First-principles data

gaseous InC6H16NO in the saturated vapor over solid In2(dmae)2(Me)4, molecular crystal, space group Pna21 / r2SCAN+rVV10//rev-vdW-DF2 (remark: the same calculation in rev-vdW-DF2 missed its lab check on differences between like compounds; melting and decomposition are ignored) / mole fraction x at the 1 Torr vapor-pressure temperature 0.00021
low quartz (silicon(IV) oxide), O interstitial paired with Zr replacing Si, charge +1, spin 1/2, about C1 symmetry, nucleus: Si with 4 O at 1.60 to 1.63 Å, 4.16 Å from the atom with the most spin / HSE06 / atomic spin population (Voronoi partitioning) 0.000 electrons
gas-phase reaction Ba(Me-amd)2 + H2O → Ba(OH)(Me-amd) + HMe-amd, Me-amd: N,N'-dimethylacetamidinato / ωB97M-V//PBE0-D3(BJ) (remark: not checked against measurements; the saddle lies below the separated products; the reactants first form a complex; the barrier from the reactants' complex may be much higher) / Gibbs free energy of activation at 298 K and 1 bar (one step, relative to separated reactants) -29 kJ/mol / Gibbs free energy of activation at 500 K and 1 bar (one step, relative to separated reactants) 0.0 kJ/mol / Gibbs free energy of activation at 700 K and 1 bar (one step, relative to separated reactants) 30 kJ/mol
non-crystalline In–Ga–Zn oxide with [In]:[Ga]:[Zn] = 2:3:1, In atom (bonded to 6 O; 2.96 Å from the defect) at an O vacancy (charge +2; the missing O was bonded to 1 In and 2 Ga; nearest metals Ga at 1.9 Å, Ga at 2.3 Å, In at 2.5 Å, In at 3.0 Å and Ga at 3.2 Å) / r²SCAN (remark: not checked against measurements; a learned potential made the glass; without the cell's charged background, about 0.2 eV higher per unit of positive charge; with the core hole its sign may differ) / initial-state ΔBE(In 1s) vs. the In mean in the defect-free film -0.09 eV / In 1s BE shift (initial state only, same atom, defective minus pristine) 0.21 eV
alpha-aluminum(III) oxide, Ag in an interstitial position, charge 0, spin 1/2, about C3 symmetry, nucleus: O with 4 Al at 1.78 to 2.10 Å, 1.78 Å from the atom with the most spin, mean of 3 alike / DD-PBE0 on HSE06 geometries (remark: this charge is never the stable one) / isotropic ¹⁷O hyperfine constant A<sub>iso</sub> -32.6 MHz / anisotropic part b of the ¹⁷O hyperfine interaction (A∥ = a<sub>iso</sub> + 2b) -3.30 MHz / C<sub>Q</sub>(¹⁷O) 2.88 MHz / atomic spin population (Voronoi partitioning) 0.021 electrons
cluster of 6 Nb atoms on the bare MgO(100) surface, lowest-lying isomer found, unreacted with the support / PBEsol (remark: the same calculation in r2SCAN+rVV10 missed its lab check) / binding energy per atom relative to isolated adatoms (positive = bound) 3.59 eV / energy to remove one atom from the cluster as an isolated adatom 4.68 eV / ΔE per atom relative to bulk metal 2.37 eV / fragmentation energy into adsorbed clusters of 4 and 2 atoms 3.90 eV / fragmentation energy into adsorbed clusters of 3 and 3 atoms 5.90 eV
Ta(110) (clean surface), Cl atom (in Cl3Ta; bonded to Ta) of reacted TaCl5 (split into Cl3Ta (on Ta) and 2 × Cl (on Ta)), surface coverage 0.81 nm⁻² / PBEsol ΔSCF on r2SCAN+rVV10 geometries (remark: not checked against measurements; other products may be lower) / ΔE<sub>B</sub>(Cl 2p3/2) + Φ(adsorbate-free surface), relative to the average over 5 Cl bonded to Ta in gaseous TaCl<sub>5</sub> -2.42 eV
reaction Al(CH<sub>3</sub>)<sub>2</sub>Cl* → Al(CH<sub>3</sub>)Cl* + CH<sub>3</sub>* on Al-terminated Al<sub>3</sub>Ti(110) precovered with 3.6 N(CH<sub>3</sub>)<sub>2</sub> per nm², A = 1.4 nm² / RPBE//rev-vdW-DF2 (remark: the layer rearranges into a higher form than its reference, and a lower one may exist; no saddle, as the path falls straight to the products) / peak energy of the proposed reaction pathway with respect to the gaseous reactant 1.29 eV
(-111) surface of β-ZrF<sub>4</sub>, reaction Zr(NMe2)3* + F* + HNMe2(g) → Zr(NMe2)4* + HF(g) at a top Zr atom (originally bonded to 6 F), cell area 1.80 nm² / ωB97M-V//r2SCAN+rVV10 (remark: not checked against measurements; a state may be metastable) / reaction energy of the ligand uptake step 1.30 eV
Mo(110) (clean surface), N atom (bonded to 2 C and Hf; one of 2 alike) of intact adsorbed HfCp(NMe2)3, surface coverage 0.89 nm⁻² / RPBE ΔSCF on r2SCAN+rVV10 geometries (remark: not checked against measurements; partly dissociated, with a bond stretched by over 18%) / core-level N 1s binding-energy shift (relative to N bonded to 2 C and Hf in gaseous HfCp(NMe2)3, a mean over 3 such atoms, after adding the adsorbate-free surface's work function) -0.46 eV
non-crystalline In–Ga–Zn oxide with [In]:[Ga]:[Zn] = 10:1:1, O atom (bonded to 3 In and 1 Ga; 2.52 Å from the defect) at an O vacancy holding two H (charge 0; as two H on metals; the missing O was bonded to 2 In and 1 Ga; nearest metals In at 1.8 Å, In at 2.1 Å, Ga at 2.9 Å, In at 3.2 Å and In at 3.5 Å) / r²SCAN (remark: such values missed their lab check; a learned potential made the glass) / ¹⁷O quadrupolar coupling constant C_Q -3.20 MHz / η<sub>Q</sub> 0.45
near-interface interstitial O atom in the SiO<sub>2</sub>-on-GaN(1-100) stack, 5.4 Å into the GaN from interface 1, bonded to 4 Ga at charge +2, bonded to 1 Ga + 1 N at charge 0, Fermi level at the VBM of GaN, against O2 molecules / HSE06 (remark: one site in one model; not checked against measurements) / defect formation energy in charge state 0 1.57 eV